At the r2SCAN+rVV10 level, the reaction SnH2* → SnH* + H* (decomposition of an adsorbed fragment; the group's H moves to a surface Si atom that is two bonds from its site) bridging the two atoms of one dimer (Si and Si) on otherwise adsorbate-free Si(001)-(2×1) (in-plane supercell area 2.36 nm²) (remark: the path was followed in a higher electronic state) shows a zero-point vibrational energy (ZPVE) correction to the reaction energy of 0.01 eV.